Computed values

According to MACE-MPA-0 (machine-learned potential), trigonal Ru3CuAl6 [#156] has a ΔH_f of -0.4 eV per atom. According to GGA-PBEsol, tetragonal Ti8W [#139] has a ΔH_f of 0.1 eV per atom. At the rev-vdW-DF2 level, orthorhombic Ge2Te3 [#62] shows a ΔH_f of 0.0 eV per atom. According to GGA-PBEsol, cubic Li9NSe3 [#221] has a ΔH_f of -1.0 eV per atom. According to vdW-DF2, rhombohedral PbTa6C3Ge4 [#160] (remark: doubtful: it includes the strain energy of another functional's geometry) has a ΔH_f of 0.5 eV per atom. At the MACE-MPA-0 (machine-learned potential) level, Au2MnSiSe4 [I-42m] shows a ΔH_f of -0.2 eV per atom. According to GGA-PBEsol, tetragonal Ti5WCo4 [#123] has a ΔH_f of -0.3 eV per atom. According to LDA, tetragonal Ni4Cu3Zn [#139] (remark: doubtful: it includes the strain energy of another functional's geometry) has a ΔH_f of 0.0 eV per atom. At the GGA-PBEsol level, tetragonal K2SnH5F [#107] shows a ΔH_f of -0.5 eV per atom. At the GGA-PBEsol level, tetragonal ordered PbSe0.25S0.25Te0.5 [#82] shows a ΔH_f of -0.2 eV per atom. According to r²SCAN, Pd3Ni3GeSi5 [P4mm] has a ΔH_f of -0.4 eV per atom. At the GGA-PBEsol level, AlB2-type TiB2 shows a ΔH_f of -1.1 eV per atom. Experiment gives it a formation enthalpy of -323.84 kJ/mol (AlB2 type, 298 K). According to GGA-PBEsol, rhombohedral CoCu2In4 [#166] has a ΔH_f of 0.2 eV per atom. At the r2SCAN+rVV10 level, tetragonal ZrInAl2 [#123] (remark: doubtful: it includes the strain energy of another functional's geometry) shows a ΔH_f of -0.4 eV per atom. According to RPA@r2SCAN, cubic antiperovskite Ca3GeO has a ΔH_f of -1.7 eV per atom. At the WC level, triclinic RbGaBr6 [#1] (remark: doubtful: it includes the strain energy of another functional's geometry) shows a ΔH_f of -1.0 eV per atom. According to r²SCAN, trigonal AuCo5Sn6 [#164] has a ΔH_f of 0.0 eV per atom. At the GGA-PBEsol level, hexagonal Ba4Nb2O9 [#176] shows a ΔH_f of -3.0 eV per atom. According to GGA-PBEsol, orthorhombic Hf2NbNi4Ge4 [#71] has a ΔH_f of -0.6 eV per atom. According to r2SCAN+SOC, monoclinic La3YAu4Pb4 [#12] (remark: doubtful: it includes the strain energy of another functional's geometry) has a ΔH_f of -0.8 eV per atom. At the LDA level, tetragonal MgPt2Ni [#123] (ferromagnetic configuration) (remark: doubtful: it includes the strain energy of another functional's geometry) shows a ΔH_f of -0.5 eV per atom. At the r²SCAN level, Pt4GeSe5 [R-3m] shows a ΔH_f of -0.1 eV per atom. According to BEEF-vdW, rhombohedral ScBi2Te4 [#166] (remark: doubtful: it includes the strain energy of another functional's geometry) has a ΔH_f of -0.4 eV per atom. According to r2SCAN+D3(BJ), triclinic HfS2I2 [#2] has a ΔH_f of -1.3 eV per atom.